Q: What does r2SCAN+rVV10 give for WZ InP?
A: The calculated density is 4.75 g/cm^3, the decomposition energy ΔE$_{d}$ (compound minus competing phases) is -246 meV/atom and the E$_{coh}$ is 3.44 eV atom⁻¹.
Experiment gives InP (F-43m) a density of 4.79 g/cm³ (theoretical density) and a cohesive energy of 3.48 eV per atom.

Task: estimate the r2SCAN+rVV10 result for NaLiBa4O2 [I422].
Answer: ΔH$_{f}$ -1.40 eV atom⁻¹

Task: estimate the r2SCAN result for PbTlSe$_{2}$ [#121].
Answer: calculated smallest direct gap 0.35 eV

Q: What does strained cells' stresses (r2SCAN) give for CoLiSeS [#156] (temperature: 300, bands: hse06, carriers: holes, doping: 19)?
A: The longitudinal elastic constant c$_{l}$ (input to AMSET) is 132 GPa.